{"compound": "Rb5InI6", "space_group": "C2/m", "method": "r2SCAN+rVV10", "E_form [eV per atom]": -1.50}
{"compound": "schuetteite (mercuric subsulfate)", "space_group": "P31", "method": "DFT-r2SCAN", "effective mass of conduction electrons within the a–b plane [m0]": 0.34, "effective electron mass in the c direction [m0]": 0.53}
{"compound": "Ca11InP9", "space_group": "Iba2", "method": "DFT-r2SCAN", "mean Bader charge on calcium atoms [e]": 1.41, "mean Bader charge on indium atoms [e]": 0.59, "mean Bader charge on phosphorus atoms [e]": -1.79}
{"compound": "Li3Cr2HfS6", "space_group": "C2/m", "method": "DFT-r2SCAN", "minimum Cr–S interatomic distance [Å]": 2.44, "minimum Hf–S interatomic distance [Å]": 2.52, "minimum Li–S interatomic distance [Å]": 2.57}
{"compound": "MnCu4In", "space_group": "P63mc", "method": "DFT-r2SCAN", "incompressibility [GPa]": 127}
{"compound": "Mn(C4H4N2)2(SeCN)2", "space_group": "C2/m", "method": "r2SCAN+rVV10", "in-plane electron mass [m0]": 2.8, "density of states effective mass for electrons [m0]": 4.4, "effective density of states in the conduction band at 300 K [per cm³]": 2.3e+20, "separation between the lowest conduction band and the next one of the same spin [eV]": 0.17, "hole effective mass mh* [m0]": 6.7, "in-plane hole effective mass [m0]": 35}
{"compound": "Ca8As5P", "space_group": "I-4", "method": "r2SCAN+rVV10", "imaginary dielectric function ε2 (interband only) at 0.5 eV": 47, "imaginary dielectric function ε2 (interband only) at 0.75 eV": 10, "imaginary dielectric function ε2 (interband only) at 1 eV": 5.8, "imaginary dielectric function ε2 (interband only) at 1.25 eV": 5.5, "imaginary dielectric function ε2 (interband only) at 1.5 eV": 1.7, "imaginary dielectric function ε2 (interband only) at 2 eV": 0.29}
{"compound": "Yb2Au2Pb", "space_group": "P4/mbm", "method": "DFT-r2SCAN", "E_form [eV per atom]": -0.83}
{"compound": "Lu15YO24", "space_group": "C2", "method": "DFT-r2SCAN", "occupation n_5d per Lu atom": 1.2, "Lu 5d-band center vs. VBM (occupied states) [eV]": -2.60, "occupation n_4f per Lu atom": 14, "Lu 4f-band center vs. VBM (occupied states) [eV]": -1.64, "occupation n_4d per Y atom": 1.2, "Y 4d-band center vs. VBM (occupied states) [eV]": -2.56}
{"compound": "Rb2LiGdCl6", "space_group": "Fm-3m", "method": "r2SCAN+rVV10", "total magnetic moment per atom [μB per atom]": 0.70}
{"compound": "Mg8Rh2Au", "space_group": "C2/m", "method": "DFT-r2SCAN", "free-carrier plasma frequency [eV]": 4.88, "rms electron group velocity at EF [×10⁵ m/s]": 7.10, "interconnect figure of merit ρλ [×10⁻¹⁶ Ω m²]": 15.4, "lowest plasma frequency ωp [eV]": 4.67, "highest plasma frequency ωp in any direction [eV]": 5.15, "resistivity × MFP along the best axis [×10⁻¹⁶ Ω m²]": 14.0}
{"compound": "Li3AgS2", "space_group": "Ibam", "method": "r2SCAN shifted to the HSE06 gap", "refractive index along the a axis at 589 nm": 2.27, "refractive index n along [010] at λ = 589 nm": 2.25, "refractive index along the c axis at 589 nm": 2.27}
{"compound": "BiBr2Cl", "space_group": "C2/m", "method": "r2SCAN+rVV10 shifted to the HSE06 gap", "refractive index at 589 nm at 45° to the c axis": 2.24, "refractive index n along [010] at λ = 589 nm": 2.29, "refractive index for 589 nm light polarised at an angle of 25° to the a-axis": 2.40}
{"compound": "Rb2MnSnSe4", "space_group": "Fddd", "method": "r2SCAN+rVV10", "absolute local spin moment on Mn including SOC [Bohr magnetons]": 4.28}
{"compound": "Ti3Nb3Au", "space_group": "P-1", "method": "DFT-r2SCAN", "average atomic basin volume of titanium from Bader analysis [Å3]": 12.2, "average atomic basin volume of niobium from Bader analysis [Å3]": 19.5, "average atomic basin volume of gold from Bader analysis [Å3]": 25.4}
{"compound": "K2OsO2Cl4", "space_group": "I4/mmm", "system": "189Os Mössbauer parameters", "method": "DFT-r2SCAN", "Os isomer shift relative to a ¹⁸⁹Ir source [mm/s]": -0.45}